{"formula": "the aqueous cleavage of the Si-Si bond of Si(OH)2-Si on an edge of a ten-atom cage cut from silicon and capped with H, as on a (100) face (a cluster model of silicon) by acid hydrolysis with H3O⁺", "case": "3 further explicit waters, etchant at 1 mol/L, direct path with no adduct", "xc": "ωB97M-V/C-PCM//B3LYP-D4", "remark": "this method missed its lab check; in ωB97M-V/SMD it lies below a neighboring minimum, so is no barrier from that side; probably too high, as the hydronium must stay beside the bond", "ΔG‡ of TS2 (2 H transfers) measured from the separated reactants at 25 °C [kJ/mol]": 130.1}
{"formula": "tin-oxo resist model compound Sn(CH₃)₂(OH)-OSn(OH)₂CH₃ undergoing Sn–O cleavage by H₃PO₄ in aqueous medium", "case": "3 additional explicit H₂O, etchant at 1 mol L⁻¹, path starting with binding of the new group at the metal center", "xc": "PBE0-D3(BJ)/SMD//B3LYP-D4", "remark": "this method missed its lab check; no saddle was found, so a constrained structure stands in for it; includes the metal's uptake of water; the metal may hold too few waters; forms with a further bridge, which can be much lower, were left out", "ΔG_TS2 relative to the free reactants (Sn-O breaking, T = 25 °C) [kJ/mol]": -24.5}